DFT results

rev-vdW-DF2 run on α-cristobalite SiO2(101) slab bearing 4.9 single silanols (≡Si-OH) per square nanometer of surface, band of the umbrella of CH3 bonded to N (4 modes per cell) at the reacting site after the step O-H* + SiMe2(NMe2)2 → O-SiMe(NMe2)2* + CH4, 1.6 nm² cell (remark: not checked against measurements; the product may have lower forms) finished: IR intensity per cell with the field normal to the surface = 3.1 km/mol